{"compound": "C dangling bond back-bonded to three Si atoms near the Al2O3/4H-SiC(0001) interface", "system": "0.9 Å into the 4H-SiC from interface 2, the C face, (000-1), of 4H-SiC against Al2O3, total charge +1, reaction: among the atoms of C-H + H in a bond of the channel, a step that breaks C-Si, C-H and Al-H and forms C-H and C-Al", "method": "HSE", "remark": "one path at one site in one model; a more direct path may be much lower; the reactants have a lower arrangement; this method missed its lab check", "forward activation energy [eV]": 1.62}
{"compound": "O vacancy near the amorphous SiO2/amorphous InGaZnO4 interface (model 2)", "system": "1.8 Å into the amorphous SiO2 from interface 2, total charge +1, reaction: H in the O vacancy → the vacancy + H on a nearby anion", "method": "HISS", "remark": "one path at one site in one model; not checked against measurements", "forward activation energy [eV]": 2.55, "backward barrier [eV]": 0.33, "total-energy change from initial to final state [eV]": 2.21}
{"compound": "interfacial Ge dangling bond (O₂Ge back-bonds) at the Ge(001)/GeO2 interface, structural model 2", "system": "1.1 Å into the amorphous GeO2 from interface 1, total charge +1, reaction: Ge-H + H on an anion → bare Ge + H2", "method": "HSE", "remark": "one path at one site in one model; the bonds that change differ from those named; not checked against measurements", "forward activation energy [eV]": 1.53, "backward barrier [eV]": 0.56, "total-energy change from initial to final state [eV]": 0.97}
{"compound": "an In dangling bond (backed by two As and one O) near the interface of HfO2 on In-terminated InAs(001)", "system": "0.3 Å into the InAs from interface 1, the upper cation-terminated (001) face of InAs against HfO2, total charge 0, reaction: In• + H2 → In-H + H", "method": "RPBE", "remark": "one path at one site in one model; the released atom ends up bonded, not free; an end point may not be fully relaxed; not checked against measurements", "forward activation energy [eV]": 1.35}
{"compound": "near-interface Si dangling bond with three Si back-bonds at Si2N2O/Si(001)", "system": "1.0 Å into the Si from interface 2, total charge 0, reaction: Si• + H2 → Si-H + H", "method": "HSE", "remark": "one path at one site in one model; the released atom ends up bonded, not free; an end point may not be fully relaxed; this method missed its lab check", "forward activation energy [eV]": 0.82}
{"compound": "V_O defect in the interface region of a-Al2O3 on a-In3GaZn2O8", "system": "2.6 Å into the amorphous In3GaZn2O8 from interface 1, total charge +2, reaction: among the atoms of H in the O vacancy + H on a nearby anion, a step that breaks In-H, Zn-H and O-H and forms In-H and O-H", "method": "r²SCAN", "remark": "one path at one site in one model; a more direct path may be much lower; not checked against measurements", "forward activation energy [eV]": 1.75, "backward barrier [eV]": 1.74}
{"compound": "dangling bond on an N atom bonded to two Si, near the Si3N4–Si(001) interface", "system": "1.6 Å into the amorphous Si3N4 from interface 1, total charge 0, reaction: N-H → bare N + H on a nearby anion", "method": "r²SCAN", "remark": "one path at one site in one model; not checked against measurements", "forward activation energy [eV]": 1.36, "backward barrier [eV]": 0.27, "total-energy change from initial to final state [eV]": 1.09}
{"compound": "an O vacancy near the interface of amorphous Al2O3 on β-Ga2O3(-201)", "system": "0.7 Å into the amorphous Al2O3 from interface 2, total charge +1, reaction: H in the O vacancy → the vacancy + H on a nearby anion", "method": "r²SCAN", "remark": "one path at one site in one model; not checked against measurements", "forward activation energy [eV]": 2.45}
{"compound": "regular O atom near the interface of amorphous Al2O3 on ZnO(11-20)", "system": "0.5 Å into the amorphous Al2O3 from interface 1, total charge +1, reaction: O-H → H on another O, sought towards the channel's middle", "method": "HISS", "remark": "one path at one site in one model; not checked against measurements", "forward activation energy [eV]": 0.46, "backward barrier [eV]": 0.15, "total-energy change from initial to final state [eV]": 0.32}
{"compound": "three-coordinated Si defect (2 × Si, 1 × O neighbors) near the interface of Si(001) with HfO2", "system": "0.4 Å into the Si from interface 1, the upper (001) face of Si against HfO2, total charge 0, reaction: Si-H → bare Si + H on a nearby anion", "method": "r²SCAN", "remark": "one path at one site in one model; the same calculation in HSE06 missed its lab check", "forward activation energy [eV]": 1.73}
{"compound": "Si dangling bond (back-bonded to two Ge and one Si) near the HfO2/SiO2/Si0.75Ge0.25(001) interface with Si0.75Ge0.25 strained to Si", "system": "0.6 Å into the Si0.75Ge0.25 from interface 4, the lower (001) face of Si0.75Ge0.25 against SiO2, total charge 0, reaction: Si-H + NH3 → Si-NH2 + H2", "method": "HSE", "remark": "one path at one site in one model; the bonds that change differ from those named; an end point may not be fully relaxed; more than one step, with one saddle converged; not checked against measurements", "forward activation energy [eV]": 1.17}
{"compound": "normal As–As bond in the vicinity of the In0.5Ga0.5As(001)/Al2O3 interface (In0.5Ga0.5As with As termination)", "system": "1.2 Å into the In0.5Ga0.5As from interface 1, the upper As-terminated (001) face of In0.5Ga0.5As against Al2O3, total charge 0, reaction: among the atoms of As-As + H2, a step that breaks As-As and H-H and forms As-H and As-H", "method": "HISS", "remark": "one path at one site in one model; a more direct path may be much lower; not checked against measurements", "forward activation energy [eV]": 1.14, "backward barrier [eV]": 0.82}